{"compound": "SiC", "space_group": "No. 186", "system": "Na interstitial at the C core of the vacancy-type Frank partial, 4H polytype, b = 1/4[0001], line direction ⟨11-20⟩, fault plane (0001), lowest-energy core found, one defect every 12.3 Å along the line", "method": "DFT-r2SCAN", "remark": "not checked against measurements", "(+2/+1) transition level above the bulk valence band maximum for the defect at the dislocation core [eV]": 0.75, "(+1/0) transition level above the bulk valence band maximum for the defect at the dislocation core [eV]": 1.16, "(0/-1) transition level above the bulk valence band maximum for the defect at the dislocation core [eV]": 1.64}